Calculated properties

SrDy2S4 (Pnma)
functional: r2SCAN meta-GGA
√⟨u_a²⟩ of Sr at 298 K: 0.111 Å
root-mean-square displacement of strontium atoms along b at 298 K: 0.090 Å
root-mean-square displacement of strontium along the c axis at 298 K: 0.100 Å
√⟨u_a²⟩ of Dy at 298 K: 0.092 Å
root-mean-square displacement of dysprosium atoms along b at 298 K: 0.079 Å
root-mean-square displacement of dysprosium along the c axis at 298 K: 0.085 Å

LiMnF4 (P2_1/c)
functional: r2SCAN+U
√⟨u_a²⟩ of F at 298 K: 0.110 Å
root-mean-square displacement of fluorine atoms along b at 298 K: 0.114 Å
root-mean-square displacement of fluorine along the c axis at 298 K: 0.112 Å